Relaxed structures from a DFT study of Cd on Ga's site in GaAl3P4 (P-43m)

They can include metastable forms and reference structures, such as a clean host or a free molecule. Learned potentials proposed many of the starting structures, and made any amorphous part.

A periodic cell (Al18CdGa5P24, charge -1), relaxed in r2SCAN:
48
Lattice="-5.4726 -5.4726 5.4726 -5.4726 5.4726 5.4726 -5.4726 0 -10.9453" pbc="T T T"
P -6.824 1.352 -6.859
Al -8.194 -2.715 -5.455
Ga -5.458 0.003 -5.496
Al -8.192 2.713 -5.498
P -6.816 -1.343 -4.105
P -9.577 1.371 -4.108
P -9.483 -4.01 -4.014
Al -2.748 0.023 -2.759
Al -10.926 -2.716 -2.726
Al -5.468 -2.727 -2.734
Al -13.668 -0.022 -2.743
Al -8.209 0.01 -2.745
Al -10.966 2.712 -2.719
P -4.09 -1.372 -1.378
P -9.576 -1.339 -1.353
P -6.839 1.376 -1.378
P -9.568 4.095 -1.38
P -6.828 -4.092 -1.349
P -12.32 1.351 -1.343
Al -8.207 -2.717 -0.002
Ga -10.953 0.001 0.02
Ga -5.46 0.004 -0.027
Al -8.209 2.739 -0.003
P -9.587 -4.092 1.343
P -6.837 -1.337 1.346
P -4.092 1.351 1.339
P -12.324 -1.371 1.372
P -9.577 1.376 1.372
P -6.847 4.095 1.372
Al -10.948 -2.728 2.727
Al -5.489 -2.716 2.719
Al -8.206 0.009 2.737
Al -2.746 -0.024 2.739
Al -5.45 2.71 2.713
Al -13.667 0.024 2.751
P -6.933 -4.01 4.006
P -4.016 4.003 4.011
P -4.113 -1.37 4.111
P -9.598 -1.345 4.098
P -6.839 1.37 4.103
Al -8.22 -2.715 5.448
Ga -10.956 0.002 5.488
Ga -5.471 -0.009 5.47
Al -8.224 2.713 5.492
P -6.83 -1.369 6.829
P -9.591 1.35 6.853
P -6.926 4.005 6.926
Cd -10.943 -0.001 10.94

A periodic cell (Al18CdGa5P24, charge +1, atomic moments summing to 1 μB), relaxed in r2SCAN:
48
Lattice="-5.4726 -5.4726 5.4726 -5.4726 5.4726 5.4726 -5.4726 0 -10.9453" pbc="T T T"
P -6.828 1.354 -6.841
Al -8.169 -2.709 -5.502
Ga -5.462 -0.014 -5.483
Al -8.179 2.726 -5.475
P -6.832 -1.355 -4.1
P -9.575 1.387 -4.114
P -9.448 -3.991 -3.987
Al -13.631 0.005 -2.785
Al -8.209 0.016 -2.75
Al -2.774 -0.033 -2.772
Al -10.967 -2.711 -2.713
Al -10.934 2.731 -2.724
Al -5.473 2.73 -2.735
P -14.917 -1.433 -1.488
P -6.832 -4.093 -1.356
P -9.562 -1.352 -1.368
P -4.114 -1.38 -1.377
P -12.306 1.355 -1.368
P -6.838 1.365 -1.369
P -9.566 4.096 -1.365
Al -8.208 -2.732 -0.003
Ga -10.943 -0.005 0.009
Ga -5.472 -0.007 -0.015
Al -8.207 2.722 -0.002
P -9.585 -4.094 1.351
P -12.302 -1.376 1.371
P -6.852 -1.355 1.365
P -9.578 1.367 1.365
P -4.112 1.356 1.359
P -6.848 4.1 1.36
P -1.499 -1.432 1.484
Al -5.448 -2.716 2.71
Al -8.206 0.017 2.743
Al -10.945 2.729 2.728
Al -5.478 2.733 2.715
Al -13.642 -0.033 2.767
Al -2.783 0.012 2.776
P -6.974 -3.993 3.988
P -9.586 -1.352 4.091
P -4.126 -1.369 4.126
P -6.837 1.387 4.105
Al -8.25 -2.703 5.492
Ga -10.951 -0.013 5.474
Ga -5.47 0.02 5.469
Al -8.232 2.725 5.466
Cd -5.466 5.417 5.462
P -6.814 -1.367 6.81
P -9.586 1.353 6.838

A periodic cell (Al18CdGa5P24, atomic moments summing to 0.5 μB), relaxed in r2SCAN:
48
Lattice="-5.4726 -5.4726 5.4726 -5.4726 5.4726 5.4726 -5.4726 0 -10.9453" pbc="T T T"
P -6.816 1.346 -6.852
P -9.475 4.004 -6.929
P -9.582 -1.355 -6.833
Al -8.167 -2.691 -5.487
Ga -5.439 0 -5.488
Al -8.185 2.699 -5.492
P -6.813 -1.337 -4.104
P -9.573 1.368 -4.109
P -9.477 -3.965 -4.025
Al -10.96 -2.701 -2.72
Al -5.469 -2.732 -2.742
Al -8.206 0.011 -2.744
Al -2.738 -0.006 -2.737
Al -10.958 2.705 -2.725
P -6.848 -4.089 -1.368
P -4.098 -1.383 -1.372
P -9.571 -1.345 -1.36
P -12.319 1.348 -1.352
P -6.834 1.374 -1.371
P -9.568 4.089 -1.38
Al -8.207 -2.719 -0.002
Ga -10.955 -0.003 0.014
Ga -5.457 0.002 -0.024
Al -8.207 2.729 -0.002
P -6.84 -1.341 1.349
P -4.095 1.352 1.349
P -9.569 -4.09 1.361
P -12.316 -1.382 1.365
P -9.581 1.371 1.365
P -6.847 4.093 1.375
Al -10.947 -2.733 2.734
Al -5.459 -2.699 2.713
Al -13.676 -0.013 2.733
Al -8.208 0.01 2.736
Al -2.744 -0.017 2.741
Al -5.459 2.707 2.722
P -6.932 -3.966 4.023
P -9.603 -1.338 4.095
P -6.845 1.37 4.104
Al -8.247 -2.691 5.476
Ga -10.973 -0.003 5.479
Ga -5.472 0 5.469
Al -8.23 2.702 5.49
Cd -5.474 5.428 5.465
P -6.835 -1.353 6.826
P -9.603 1.347 6.846
P -6.936 4.003 6.927
Al -8.199 -0.014 8.198

A periodic cell (Al36CdGa11P48, charge -1), relaxed in r2SCAN:
96
Lattice="5.4726 10.9453 5.4726 5.4726 5.4726 -10.9453 -5.4726 10.9453 -5.4726" pbc="T T T"
P 1.366 15.046 -12.323
Al 2.73 13.682 -10.951
Ga -0.003 16.416 -10.955
Al 2.736 19.154 -10.945
P 4.103 9.568 -9.577
P 1.371 12.31 -9.58
P -1.368 15.046 -9.577
P 4.108 15.04 -9.583
P 1.369 17.783 -9.576
P 4.104 20.522 -9.578
Al 5.495 8.221 -8.194
Al 2.738 10.935 -8.215
Al -0.003 13.669 -8.212
Al 5.476 13.679 -8.203
Al 2.741 16.407 -8.217
Al 5.475 19.152 -8.212
Al 2.734 21.884 -8.205
Al 5.446 24.611 -8.197
P 4.097 6.842 -6.852
P 1.37 15.04 -6.854
P 1.369 9.572 -6.842
P 6.839 9.598 -6.819
P -1.379 12.315 -6.848
P 4.097 12.31 -6.844
P 6.848 15.042 -6.842
P 4.104 17.78 -6.849
P 1.365 20.516 -6.84
P 6.827 20.537 -6.848
P 4.094 23.243 -6.822
Al 2.733 8.196 -5.475
Ga -0.01 10.942 -5.476
Ga 5.461 10.944 -5.457
Al 2.735 13.678 -5.475
Ga 0.016 16.418 -5.484
Ga 5.483 16.414 -5.474
Al 2.748 19.153 -5.476
Al 8.197 19.162 -5.496
Ga 5.472 21.886 -5.479
Al -2.722 13.693 -5.45
Al 8.193 13.662 -5.447
P 1.366 6.837 -4.101
P -1.378 9.573 -4.106
P 4.091 9.568 -4.102
P 1.369 12.31 -4.105
P 6.817 12.296 -4.089
P 4.105 15.044 -4.108
P -1.346 15.07 -4.108
P 1.384 17.769 -4.129
P 6.854 17.782 -4.103
P 4.131 20.515 -4.122
P -4.017 12.401 -4.017
P 9.49 14.961 -4.022
Al 0.026 19.134 -2.752
Al 2.731 5.462 -2.735
Al -0.006 8.209 -2.742
Al 5.471 8.205 -2.738
Al 2.728 10.935 -2.732
Al -2.727 10.963 -2.727
Al 0 13.682 -2.737
Al 5.47 13.68 -2.726
Al -2.731 16.417 -2.731
Al 2.74 16.412 -2.739
Al 8.195 16.384 -2.723
Al 5.479 19.144 -2.744
Al 2.751 21.857 -2.75
P 1.451 20.434 -1.456
P 1.368 4.095 -1.37
P -1.373 6.842 -1.373
P 4.102 6.838 -1.376
P 1.363 9.568 -1.365
P -1.358 12.317 -1.358
P 4.096 12.308 -1.37
P 1.368 15.048 -1.369
P -1.373 17.796 -1.372
P 4.123 17.771 -1.379
P 6.824 15.041 -1.341
Cd 0 0.001 0.001
Ga -0.001 5.465 -0.001
Al 2.742 8.206 0.004
Ga 5.471 10.942 0.01
Ga 0 10.951 0
Al 2.734 13.68 0.003
Al 8.201 13.67 0.008
Ga 0 16.428 -0.001
Ga 5.466 16.413 0
Al 2.748 19.138 -0.027
P 1.369 6.84 1.37
P 4.104 9.569 1.375
P 1.357 12.312 1.357
P 6.843 12.308 1.381
P 4.098 15.065 1.354
P 1.37 17.797 1.37
Al 2.727 10.958 2.727
Al 5.449 13.689 2.724
Al 2.729 16.416 2.729
P 4.017 12.396 4.017

A periodic cell (Al36CdGa11P48, charge +1, atomic moments summing to 1.1 μB), relaxed in r2SCAN:
96
Lattice="5.4726 10.9453 5.4726 5.4726 5.4726 -10.9453 -5.4726 10.9453 -5.4726" pbc="T T T"
Al 0.004 13.666 -13.654
P 1.371 15.046 -12.303
Ga 0.003 10.955 -10.949
Al 2.743 13.684 -10.938
Ga 0 16.423 -10.944
Al 2.737 19.154 -10.943
P 4.105 9.579 -9.581
P 1.368 12.315 -9.58
P -1.368 15.052 -9.574
P 4.107 15.058 -9.578
P 1.368 17.789 -9.576
P 4.096 20.536 -9.578
Al 2.71 5.486 -8.189
Al 0.008 8.218 -8.212
Al 5.465 8.224 -8.199
Al 2.735 10.948 -8.214
Al -2.716 10.957 -8.233
Al 0.003 13.685 -8.213
Al 5.469 13.69 -8.212
Al 2.737 16.422 -8.211
Al 5.466 19.164 -8.217
Al 2.731 21.896 -8.206
P 9.489 17.865 -6.926
P 6.825 20.538 -6.851
P 4.1 6.846 -6.838
P 1.372 9.58 -6.842
P 6.844 9.589 -6.828
P -1.366 12.318 -6.843
P 4.102 12.317 -6.847
P 1.372 15.047 -6.849
P 6.837 15.057 -6.845
P 4.104 17.792 -6.849
P 1.361 20.521 -6.844
P 4.092 23.251 -6.821
Al 2.735 2.745 -5.465
Ga -0.003 5.482 -5.47
Al -2.705 8.192 -5.471
Al 2.732 8.213 -5.469
Ga 0.002 10.95 -5.472
Ga 5.457 10.95 -5.471
Al -2.725 13.697 -5.478
Al 2.733 13.683 -5.475
Al 8.187 13.678 -5.48
Ga 0.005 16.422 -5.488
Ga 5.466 16.425 -5.474
Al 2.738 19.163 -5.483
Al 8.191 19.18 -5.491
P 1.367 6.841 -4.103
P -1.357 9.574 -4.101
P 4.098 9.576 -4.102
P 1.37 12.317 -4.105
P 6.824 12.31 -4.099
P 4.103 15.047 -4.111
P -1.353 15.062 -4.101
P 1.375 17.781 -4.121
P 6.844 17.792 -4.113
P 4.118 20.516 -4.118
P -3.994 12.386 -3.993
P 9.49 14.958 -3.997
Al -0.003 19.151 -2.759
Al -2.737 5.48 -2.739
Al 2.735 5.475 -2.737
Al 0.009 8.212 -2.732
Al 5.47 8.21 -2.74
Al -2.704 10.939 -2.704
Al 2.734 10.948 -2.737
Al 0.004 13.682 -2.735
Al 5.462 13.689 -2.732
Al 2.741 16.422 -2.741
P 1.475 20.431 -1.451
P 1.366 4.106 -1.367
P -1.37 6.847 -1.37
P 4.1 6.845 -1.368
P 1.368 9.585 -1.366
P -1.351 12.32 -1.351
P 4.096 12.317 -1.368
P 6.826 15.043 -1.353
P 1.368 15.063 -1.375
P -1.371 17.793 -1.374
P 4.126 17.778 -1.381
Ga 0 5.48 0
Al 2.734 8.217 -0.003
Ga 0.006 10.956 0.006
Ga 5.473 10.953 -0.004
Al 2.73 13.69 -0.006
Ga -0.003 16.425 -0.003
P 1.37 6.849 1.37
P 4.102 9.584 1.366
P 1.359 12.326 1.359
P 6.833 12.32 1.374
P 4.096 15.064 1.354
P 1.369 17.791 1.368
Al 2.73 5.476 2.731
Al 2.715 10.966 2.715
Al 5.456 13.706 2.722
Cd 5.463 10.962 5.459

A periodic cell (Al36CdGa11P48, atomic moments summing to 0.5 μB), relaxed in r2SCAN:
96
Lattice="5.4726 10.9453 5.4726 5.4726 5.4726 -10.9453 -5.4726 10.9453 -5.4726" pbc="T T T"
Al 2.736 21.889 -13.679
P 1.369 15.046 -12.317
Ga -0.002 16.417 -10.952
Cd 5.472 5.492 -10.942
Ga 0.001 10.946 -10.943
Al 2.734 13.685 -10.945
Al 2.738 19.153 -10.943
P 4.108 9.57 -9.582
P 1.369 12.313 -9.576
P -1.369 15.048 -9.574
P 4.108 15.049 -9.581
P 1.367 17.783 -9.577
P 6.83 17.784 -9.586
P 4.101 20.525 -9.574
Al 0.008 8.208 -8.213
Al 5.494 8.227 -8.198
Al -2.733 10.942 -8.209
Al 2.74 10.939 -8.217
Al -0.003 13.678 -8.207
Al 5.47 13.682 -8.207
Al 2.738 16.414 -8.215
Al 5.471 19.153 -8.213
Al 2.731 21.886 -8.205
Al 5.467 24.603 -8.185
P 4.103 6.844 -6.85
P 1.373 15.043 -6.85
P 9.49 17.862 -6.925
P 1.371 9.575 -6.843
P 6.843 9.59 -6.822
P -1.376 12.318 -6.839
P 4.098 12.31 -6.845
P 6.842 15.045 -6.845
P 4.103 17.784 -6.845
P 1.363 20.516 -6.839
P 6.825 20.533 -6.847
P 4.092 23.24 -6.817
Al 2.733 2.735 -5.464
Ga 0.002 5.472 -5.471
Al 2.736 8.204 -5.475
Ga -0.005 10.944 -5.473
Ga 5.459 10.94 -5.468
Al 2.733 13.678 -5.474
Al 8.179 13.653 -5.467
Ga 0.004 16.412 -5.484
Ga 5.476 16.416 -5.475
Al 2.739 19.155 -5.474
Al 8.199 19.173 -5.493
Al -2.724 13.701 -5.448
P 1.37 6.838 -4.103
P -1.37 9.574 -4.103
P 4.095 9.57 -4.1
P 1.369 12.311 -4.104
P 6.811 12.291 -4.094
P 4.104 15.044 -4.109
P -1.349 15.064 -4.1
P 1.378 17.764 -4.13
P 6.849 17.785 -4.11
P 4.113 20.516 -4.109
P -4.017 12.392 -4.017
P 9.49 14.929 -4.024
Al 0.006 19.128 -2.761
Al -2.737 5.474 -2.738
Al 2.731 5.466 -2.731
Al 0.001 8.212 -2.738
Al 5.471 8.204 -2.738
Al 2.73 10.939 -2.733
Al -2.724 10.961 -2.725
Al 0.002 13.68 -2.733
Al 5.466 13.681 -2.732
Al 2.739 16.414 -2.738
Al 8.205 16.412 -2.734
P 1.45 20.404 -1.45
P 1.365 4.098 -1.363
P -1.373 6.846 -1.373
P 4.101 6.839 -1.372
P 1.363 9.576 -1.364
P -1.361 12.317 -1.36
P 4.098 12.309 -1.367
P 6.834 15.041 -1.358
P 1.37 15.052 -1.37
P -1.372 17.786 -1.372
P 4.13 17.768 -1.379
Ga 0 5.478 0
Al 2.737 8.21 0
Ga 5.47 10.944 0.007
Ga -0.002 10.958 -0.001
Al 2.731 13.679 0.001
Ga -0.001 16.421 0
Al 2.762 19.129 -0.005
P 1.37 6.844 1.371
P 4.1 9.571 1.371
P 6.835 12.314 1.378
P 4.099 15.058 1.353
P 1.369 17.785 1.37
Al 2.724 10.961 2.725
Al 5.453 13.7 2.73

A periodic cell (Al18CdGa5P24, charge +1, net moment 2 μB), relaxed in HSE06:
48
Lattice="-5.4726 -5.4726 5.4726 -5.4726 5.4726 5.4726 -5.4726 0 -10.9453" pbc="T T T"
P -6.828 1.351 -6.834
Al -8.164 -2.707 -5.512
Ga -5.45 -0.012 -5.482
Al -8.185 2.728 -5.476
P -6.832 -1.355 -4.106
P -9.576 1.386 -4.116
P -9.443 -3.981 -3.98
Al -13.631 0.012 -2.782
Al -8.215 0.011 -2.754
Al -2.771 -0.043 -2.773
Al -10.98 -2.709 -2.709
Al -10.936 2.732 -2.73
Al -5.471 2.734 -2.73
P -14.92 -1.423 -1.484
P -6.842 -4.088 -1.368
P -9.567 -1.357 -1.369
P -4.114 -1.384 -1.377
P -12.298 1.355 -1.368
P -6.844 1.364 -1.379
P -9.567 4.087 -1.368
Al -8.21 -2.732 -0.002
Ga -10.937 -0.001 0.017
Ga -5.476 -0.005 -0.022
Al -8.205 2.72 -0.002
P -9.58 -4.092 1.361
P -12.302 -1.381 1.368
P -6.848 -1.362 1.367
P -9.567 1.367 1.374
P -4.119 1.356 1.358
P -6.844 4.091 1.363
P -1.496 -1.421 1.48
Al -5.434 -2.715 2.707
Al -8.2 0.011 2.748
Al -10.946 2.731 2.723
Al -5.475 2.733 2.723
Al -13.644 -0.044 2.766
Al -2.782 0.021 2.774
P -6.979 -3.984 3.983
P -9.587 -1.35 4.1
P -4.121 -1.366 4.123
P -6.838 1.387 4.108
Al -8.254 -2.7 5.501
Ga -10.965 -0.006 5.473
Ga -5.471 0.019 5.468
Al -8.229 2.728 5.467
Cd -5.463 5.399 5.461
P -6.817 -1.365 6.812
P -9.585 1.35 6.833

A periodic cell (Al18CdGa5P24, net moment 1 μB), relaxed in HSE06 with forces of up to 0.17 eV/Å left:
48
Lattice="-5.4726 -5.4726 5.4726 -5.4726 5.4726 5.4726 -5.4726 0 -10.9453" pbc="T T T"
P -6.81 1.339 -6.85
Al -8.17 -2.689 -5.499
Ga -5.432 -0.003 -5.484
Al -8.187 2.696 -5.498
P -6.815 -1.345 -4.107
P -9.575 1.375 -4.107
P -9.481 -3.961 -4.025
Al -8.21 0.008 -2.75
Al -10.971 -2.696 -2.718
Al -2.728 -0.003 -2.73
Al -10.967 2.704 -2.725
P -6.857 -4.087 -1.379
P -14.949 -1.459 -1.448
P -4.086 -1.387 -1.372
P -9.574 -1.346 -1.359
P -6.843 1.374 -1.38
P -9.571 4.082 -1.384
P -12.318 1.341 -1.348
Al -8.207 -2.718 -0.002
Ga -10.953 -0.003 0.024
Ga -5.46 0.001 -0.036
Al -8.206 2.732 -0.002
P -6.839 -1.338 1.347
P -4.098 1.346 1.342
P -9.563 -4.09 1.367
P -12.321 -1.391 1.363
P -9.572 1.372 1.372
P -6.847 4.088 1.382
Al -10.946 -2.733 2.735
Al -5.46 -2.697 2.71
Al -13.68 -0.023 2.729
Al -8.204 0.008 2.743
Al -2.743 -0.013 2.738
Al -10.938 2.742 2.731
Al -5.45 2.71 2.723
P -6.917 -3.965 4.036
P -4.113 -1.35 4.107
P -9.604 -1.34 4.101
P -6.842 1.378 4.102
Al -8.245 -2.691 5.48
Ga -10.984 -0.003 5.477
Ga -5.471 0.008 5.467
Al -8.226 2.702 5.498
Cd -5.479 5.417 5.462
P -6.835 -1.348 6.824
P -9.611 1.343 6.845
P -6.928 4.012 6.924
Al -8.202 -0.011 8.198

A periodic cell (Al18CdGa5P24, charge -1), relaxed in HSE06:
48
Lattice="-5.4726 -5.4726 5.4726 -5.4726 5.4726 5.4726 -5.4726 0 -10.9453" pbc="T T T"
P -6.827 1.349 -6.863
P -9.584 -1.37 -6.832
Al -8.196 -2.72 -5.453
Ga -5.454 0.003 -5.504
Al -8.194 2.716 -5.504
P -6.816 -1.341 -4.113
P -9.574 1.376 -4.107
P -9.497 -4.017 -4.024
P -12.39 4.015 -4.023
Al -2.741 0.028 -2.751
Al -10.927 -2.718 -2.728
Al -5.477 -2.726 -2.732
Al -13.666 -0.024 -2.742
Al -8.213 0.004 -2.746
Al -10.97 2.711 -2.721
P -4.084 -1.379 -1.384
P -6.842 1.381 -1.39
P -9.564 4.089 -1.386
P -6.833 -4.097 -1.347
P -9.584 -1.338 -1.349
P -12.319 1.347 -1.34
Al -8.208 -2.716 -0.003
Ga -10.953 0.003 0.033
Ga -5.462 0.002 -0.042
Al -8.207 2.737 -0.003
P -9.583 -4.097 1.342
P -6.832 -1.336 1.342
P -4.1 1.347 1.333
P -12.331 -1.377 1.376
P -9.573 1.381 1.384
P -6.851 4.091 1.38
Al -10.939 -2.725 2.725
Al -5.488 -2.716 2.721
Al -13.673 0.027 2.746
Al -8.202 0.005 2.74
Al -2.75 -0.023 2.734
Al -5.446 2.713 2.716
P -6.916 -4.016 4.018
P -4.024 4.016 4.019
P -9.598 -1.343 4.107
P -6.841 1.378 4.101
Al -8.218 -2.721 5.448
Ga -10.96 0.003 5.496
Ga -5.47 -0.002 5.468
Al -8.221 2.716 5.499
Cd -5.471 5.47 5.469
P -6.828 -1.369 6.824
P -9.589 1.35 6.857

A periodic cell (Al18CdGa5P24, charge +1, net moment 2 μB), relaxed in DD-RSH-CAM:
48
Lattice="-5.4726 -5.4726 5.4726 -5.4726 5.4726 5.4726 -5.4726 0 -10.9453" pbc="T T T"
P -9.591 -1.367 -6.825
P -6.831 1.353 -6.836
Al -8.163 -2.706 -5.513
Ga -5.45 -0.012 -5.481
Al -8.186 2.728 -5.476
P -6.835 -1.358 -4.103
P -9.574 1.388 -4.113
P -9.436 -3.974 -3.973
Al -13.632 0.013 -2.781
Al -8.215 0.012 -2.754
Al -2.772 -0.044 -2.774
Al -10.981 -2.709 -2.708
Al -10.936 2.732 -2.73
Al -5.471 2.733 -2.73
P -14.917 -1.428 -1.487
P -6.844 -4.085 -1.371
P -9.563 -1.36 -1.372
P -4.112 -1.387 -1.38
P -12.3 1.357 -1.371
P -6.847 1.366 -1.381
P -9.564 4.083 -1.37
Al -8.21 -2.732 -0.002
Ga -10.938 -0.002 0.016
Ga -5.476 -0.006 -0.022
Al -8.205 2.719 -0.002
P -9.577 -4.089 1.365
P -12.304 -1.385 1.371
P -6.851 -1.364 1.37
P -9.565 1.368 1.376
P -4.117 1.358 1.361
P -6.847 4.088 1.365
P -1.499 -1.426 1.483
Al -5.432 -2.714 2.706
Al -8.2 0.011 2.748
Al -10.946 2.731 2.722
Al -5.476 2.733 2.723
Al -13.644 -0.045 2.766
Al -2.781 0.022 2.773
P -6.985 -3.976 3.975
P -9.584 -1.353 4.097
P -6.841 1.39 4.105
Al -8.255 -2.7 5.503
Ga -10.966 -0.007 5.472
Ga -5.471 0.019 5.468
Al -8.229 2.727 5.467
Cd -5.464 5.404 5.461
P -6.82 -1.367 6.815
P -9.582 1.352 6.834

A periodic cell (Al18CdGa5P24, net moment 1 μB), relaxed in DD-RSH-CAM with forces of up to 0.18 eV/Å left:
48
Lattice="-5.4726 -5.4726 5.4726 -5.4726 5.4726 5.4726 -5.4726 0 -10.9453" pbc="T T T"
P -6.813 1.34 -6.852
Al -8.169 -2.689 -5.5
Ga -5.432 -0.004 -5.484
Al -8.187 2.696 -5.498
P -6.818 -1.348 -4.104
P -9.573 1.378 -4.104
P -9.473 -3.955 -4.016
Al -8.21 0.008 -2.75
Al -10.973 -2.696 -2.717
Al -2.729 -0.004 -2.731
Al -10.967 2.704 -2.725
P -14.947 -1.461 -1.451
P -6.859 -4.084 -1.382
P -4.084 -1.391 -1.375
P -9.571 -1.349 -1.362
P -12.32 1.343 -1.351
P -6.845 1.376 -1.382
P -9.569 4.078 -1.386
Al -8.207 -2.718 -0.001
Ga -10.953 -0.004 0.025
Ga -5.459 0 -0.036
Al -8.206 2.732 -0.002
P -6.841 -1.341 1.35
P -4.096 1.348 1.345
P -9.561 -4.087 1.369
P -12.323 -1.395 1.365
P -9.569 1.374 1.374
P -6.85 4.085 1.385
Al -10.945 -2.733 2.736
Al -5.459 -2.697 2.71
Al -13.678 -0.025 2.73
Al -8.204 0.008 2.743
Al -2.742 -0.014 2.737
Al -10.938 2.741 2.73
Al -5.45 2.71 2.723
P -6.923 -3.96 4.029
P -4.11 -1.352 4.105
P -9.602 -1.342 4.098
P -6.845 1.381 4.099
Al -8.245 -2.691 5.481
Ga -10.985 -0.004 5.477
Ga -5.472 0.009 5.467
Al -8.225 2.703 5.498
Cd -5.478 5.421 5.462
P -6.838 -1.35 6.827
P -9.608 1.345 6.846
P -6.929 4.011 6.926
Al -8.203 -0.011 8.198

A periodic cell (Al18CdGa5P24, charge -1), relaxed in DD-RSH-CAM:
48
Lattice="-5.4726 -5.4726 5.4726 -5.4726 5.4726 5.4726 -5.4726 0 -10.9453" pbc="T T T"
P -6.829 1.351 -6.865
P -9.582 -1.372 -6.834
Al -8.196 -2.72 -5.454
Ga -5.453 0.003 -5.504
Al -8.194 2.715 -5.503
P -6.818 -1.343 -4.111
P -9.571 1.379 -4.104
P -9.495 -4.015 -4.022
P -12.393 4.013 -4.021
Al -2.741 0.028 -2.751
Al -10.928 -2.718 -2.728
Al -5.478 -2.726 -2.732
Al -13.666 -0.023 -2.742
Al -8.212 0.004 -2.746
Al -10.97 2.711 -2.721
P -4.081 -1.382 -1.387
P -9.581 -1.34 -1.351
P -6.844 1.384 -1.393
P -9.561 4.086 -1.389
P -6.835 -4.095 -1.35
P -12.321 1.349 -1.342
Al -8.208 -2.716 -0.003
Ga -10.953 0.003 0.034
Ga -5.462 0.002 -0.043
Al -8.207 2.736 -0.003
P -9.58 -4.094 1.345
P -6.834 -1.338 1.344
P -4.098 1.35 1.335
P -12.334 -1.38 1.379
P -9.57 1.383 1.386
P -6.854 4.088 1.383
Al -10.939 -2.725 2.725
Al -5.488 -2.716 2.721
Al -13.673 0.027 2.746
Al -8.202 0.005 2.74
Al -2.75 -0.022 2.733
Al -5.446 2.713 2.716
P -6.919 -4.013 4.016
P -4.021 4.013 4.016
P -9.595 -1.345 4.105
P -6.844 1.38 4.099
Al -8.218 -2.721 5.449
Ga -10.96 0.003 5.497
Ga -5.47 -0.002 5.468
Al -8.221 2.716 5.498
Cd -5.47 5.469 5.468
P -6.83 -1.372 6.826
P -9.587 1.353 6.86
